Calculated properties

## Cu3SbS4 [Pmn21], Cd substituting for Sb, 1 in 4
DFT-HSE06 results
electronic density of states near the Fermi level (within about 0.4 eV): 0.339 states/eV per atom

## monoclinic Ga$_2$GeO$_5$ [C2/c, #15]
DFT-HSE06 results
calculated VBM–CBM gap: 4.5 eV

## hexagonal AlC$_2$Hf$_4$Te [P-6m2, #187]
optB88-vdW results
remark: doubtful: it includes the strain energy of another functional's geometry
E$_f$: -0.8 eV per atom

## tetragonal Au$_4$Cu$_5$Ni(110) slab [P4/mmm, #123], slab thickness = 4.1 Å
DFT-PBEsol results
surface energy σ: 1.6 J/m²

## SrHfO3 [Cmcm], Ca substituting for Sr (4-fold site), 1 in 8
DFT-HSE06 results
calculated largest energy gap near the Fermi level: 5.629 eV
calculated HOMO-LUMO energy gap ΔE$_{HL}$: 5.629 eV
measured: undoped SrHfO3 (cubic perovskite, Pm-3m): band gap 6.1 eV

## tetragonal CuTiZr [I4mm, #107]
DFT-PBEsol results
atomic volume: 17 Å³ per atom

## ScRuPtSn [I-4m2], neutral Ru-on-Sc antisite, 32-atom cell
DFT-PBEsol results
electronic density of states near the Fermi level (within about 0.4 eV): 0.415 states/eV per atom

## tetragonal HfN$_5$Nb$_4$(100) slab [I4/m, #87], slab thickness = 3.5 Å
DFT-r2SCAN results
electronic density of states near the Fermi level (within about 0.2 eV): 0.317 states/eV per atom

## monoclinic Ag$_2$In$_2$S$_5$Zn(010) slab [Cm, #8], slab thickness = 4.0 Å
DFT-HSE06 results
E$_{vac}$ − E$_{VBM}$: 6.2 eV

## CrB-type niobium monoboride, S-on-B substitution, on 1 of 14 sublattice sites
SevenNet-l3i5 (machine-learned potential) results
ΔE$_{sub}$: 1.0 eV

## rhombohedral GaNTi$_6$(11-20) slab [R-3, #148], slab thickness = 11.5 Å
DFT-HSE06 results
calculated VBM–CBM gap: 0.0 eV

## triclinic H$_4$MgNa$_2$O$_8$S$_2$ [P-1, #2], Se-on-O substitution (site 4 of 4), on 1 of 16 sublattice sites
r²SCAN+D3(BJ) results
a: 5.165 angstrom
unit-cell parameter b: 5.807 angstrom
c-axis lattice parameter: 7.979 angstrom
⟨d$_{NN}$⟩ (dopant site, 3-fold coordination): 2.154 angstrom
change in average atomic volume: 10.09 %

## orthorhombic C$_4$CdInZn$_2$Zr$_8$ [Imm2, #44]
DFT-PBEsol results
E$_f$: -0.6 eV per atom

## PtNi5Al6 [Cmmm], (010) surface, 12.3 Å film
r²SCAN+rVV10 results
surface energy σ: 2.0 J/m²

## monoclinic Al$_8$N$_7$P [Cm, #8], neutral vacancy on the Al sublattice (site 2 of 8), cell size N$_{atoms}$ = 32
r²SCAN+D4 results
remark: doubtful
net spin magnetic moment per cell: 0.065 Bohr magnetons
maximum site-projected spin moment: 0.005 Bohr magnetons

## tetragonal AlAsB$_2$P$_2$(100) slab [I-4m2, #119], slab thickness = 6.9 Å
DFT-HSE06 results
calculated minimum vertical band gap: 1.340 eV